DFT results

| crystal | symmetry | case | method | volume [Å³ per atom] |
|---|---|---|---|---|
| ScCr4C4 | I4/m, no. 87 | - | r2SCAN meta-GGA | 10 |
| Li2RaSiSe4 | I-42m, no. 121 | - | DFT (PBEsol) | 25 |
| Cr2Nb2C3 | C2/m, no. 12 | - | MACE-MPA-0 (machine-learned potential) | 11 |
| Cu2GaAlO4 | P-3m1, no. 164 | (0001) plane strained biaxially by +1.6% | DFT-LDA | 10 |